Calculated properties

1. Ba3NiO4 [R-3c], +2% uniaxial strain along [0001]: rigid-ion Morse (force field) strain energy per atom 1.841 meV per atom, uniaxial stress (+ tensile, − compressive) 1.516 GPa
2. Cu$_5$PtCo [No. 8], +2% biaxial strain in the (001) plane, other dimensions held: PET-OMat-S (machine-learned potential) strain energy per atom 10.25 meV per atom, mean biaxial stress (tension positive) 6.315 GPa
3. Ge$_2$Sn$_4$Se$_5$Te [No. 156], +4.5% shear strain between [1-100] and [11-20]: r²SCAN strain energy per atom 5.128 meV per atom, shear stress 1.326 GPa
4. W$_4$S$_4$Te$_3$Se [No. 8], -1.6% uniaxial strain along [010]: PET-MAD-S 1.6+D3(BJ) (machine-learned potential) strain energy per atom 2.964 meV per atom, uniaxial stress (+ tensile, − compressive) -2.881 GPa
5. Ti4CoCu3 [I4mm], +1.6% biaxial strain in the (001) plane, other dimensions held: EAM (force field) strain energy per atom 5.134 meV per atom, mean biaxial stress (tension positive) 3.339 GPa
6. Co2FeNiS6 [R3], +1.5% uniaxial strain along [0001], other dimensions held: SevenNet-l3i5 (machine-learned potential) strain energy per atom 1.180 meV per atom, uniaxial stress (+ tensile, − compressive) 1.796 GPa
7. zinc-blende InSb [F-43m], -1.6% biaxial strain in the (110) plane: LDA strain energy per atom 4.809 meV per atom, mean biaxial stress (tension positive) -1.418 GPa
8. Cu$_2$NiCoLa$_2$Si$_4$ [No. 99], +3% biaxial strain in the (110) plane: PET-OMat-S (machine-learned potential) strain energy per atom 14.59 meV per atom, mean biaxial stress (tension positive) 4.594 GPa
9. Cd2Zn4S5Te [P3], -4.5% biaxial strain in the (0001) plane, other dimensions held: PET-OMat-S (machine-learned potential) strain energy per atom 44.78 meV per atom, mean biaxial stress (tension positive) -7.449 GPa
10. Sr4AuZn3 [Pmm2], -3% biaxial strain in the (001) plane: vdW-DF-C09 (remark: doubtful) strain energy per atom 9.393 meV per atom
11. Cd$_3$HgSe$_2$Te$_2$ [No. 160], -3% biaxial strain in the (10-10) plane: PET-OMAD-S (machine-learned potential) strain energy per atom 10.92 meV per atom, mean biaxial stress (tension positive) -1.850 GPa
12. Al3B4P5As2 [Imm2], +0.75% biaxial strain in the (010) plane: PBEsol strain energy per atom 1.326 meV per atom, mean biaxial stress (tension positive) 1.854 GPa
13. PbSnSi$_4$CGe$_5$ [No. 146], +1.6% biaxial strain in the (0001) plane: PET-MAD-S 1.6 (machine-learned potential) strain energy per atom 5.077 meV per atom, mean biaxial stress (tension positive) 2.311 GPa
14. Sn$_3$AgAu$_3$ [No. 8], +1% biaxial strain in the (100) plane, other dimensions held: SevenNet-l3i5 (machine-learned potential) strain energy per atom 1.829 meV per atom, mean biaxial stress (tension positive) 1.231 GPa
15. Mo$_2$W$_2$SeTe$_7$ [No. 156], -1% uniaxial strain along [1-100]: r2SCAN+rVV10 strain energy per atom 1.080 meV per atom, uniaxial stress (+ tensile, − compressive) -1.337 GPa
16. ordered InAs$_{0.875}$Sb$_{0.125}$ [No. 115], +3.6% biaxial strain in the (001) plane, other dimensions held: HSE12 (remark: doubtful: the k-mesh, or the interpolation on it, may be too coarse) strain energy per atom 31.05 meV per atom, mean biaxial stress (tension positive) 3.860 GPa
17. L12 Co$_3$Ta [No. 221], +0.75% shear strain between [001] and [110]: PET-OMat-S (machine-learned potential) strain energy per atom 0.356 meV per atom, shear stress 1.253 GPa
18. HfTiGe2O8 [Imm2], -0.75% biaxial strain in the (001) plane: PET-OMat-S (machine-learned potential) strain energy per atom 1.214 meV per atom, mean biaxial stress (tension positive) -2.437 GPa
19. AuSbO$_2$ [No. 166], -2% biaxial strain in the (0001) plane: MACE-MPA-0 (machine-learned potential) strain energy per atom 4.118 meV per atom, mean biaxial stress (tension positive) -1.936 GPa
20. MgZnSSe [R3m], +2% biaxial strain in the (10-10) plane: AM05 strain energy per atom 5.093 meV per atom, mean biaxial stress (tension positive) 1.780 GPa
21. Zn$_4$RbAs$_3$ [No. 123], +0.5% biaxial strain in the (001) plane: PBEsol strain energy per atom 0.252 meV per atom, mean biaxial stress (tension positive) 0.434 GPa
22. SnCdO$_2$ [No. 31], +1.5% uniaxial strain along [010]: rev-vdW-DF2 strain energy per atom 0.209 meV per atom, uniaxial stress (+ tensile, − compressive) 0.480 GPa
23. Cu2GeSe3 [Cc], +2.4% shear strain between [100] and [010]: vdW-DF2 strain energy per atom 1.046 meV per atom, shear stress 0.561 GPa
24. Ta$_7$Ti [No. 123], +1% uniaxial strain along [001]: EAM (force field) strain energy per atom 0.680 meV per atom, uniaxial stress (+ tensile, − compressive) 1.242 GPa
25. SrCsCO$_3$F [No. 187], -3% biaxial strain in the (11-20) plane: PET-OMat-S (machine-learned potential) strain energy per atom 8.724 meV per atom, mean biaxial stress (tension positive) -2.697 GPa
26. ordered ZnS$_{0.25}$Se$_{0.75}$ [No. 38], -0.5% uniaxial strain along [010]: PET-OMat-S (machine-learned potential) strain energy per atom 0.127 meV per atom, uniaxial stress (+ tensile, − compressive) -0.378 GPa
27. Mo$_2$VS$_4$ [No. 12], +2.4% uniaxial strain along [001], other dimensions held: SevenNet-l3i5 (machine-learned potential) strain energy per atom 4.884 meV per atom, uniaxial stress (+ tensile, − compressive) 3.887 GPa
28. BaNi3 [R-3m], +3% biaxial strain in the (0001) plane: MACE-MPA-0 (machine-learned potential) strain energy per atom 23.05 meV per atom, mean biaxial stress (tension positive) 5.775 GPa
29. In$_3$Ni$_2$ [No. 164], +2.4% uniaxial strain along [0001], other dimensions held: SG4 (remark: doubtful) strain energy per atom 6.110 meV per atom
30. Ni$_2$PdRuB$_2$ [No. 42], -0.8% biaxial strain in the (010) plane: PBEsol strain energy per atom 1.740 meV per atom, mean biaxial stress (tension positive) -3.580 GPa
31. BiHfBa$_2$O$_6$ [No. 2], -2.4% biaxial strain in the (010) plane: r²SCAN (remark: doubtful) strain energy per atom 13.84 meV per atom
32. Al$_2$ScLaO$_6$ [No. 123], +2.25% shear strain between [100] and [001]: SevenNet-0 (machine-learned potential) strain energy per atom 1.641 meV per atom, shear stress 2.251 GPa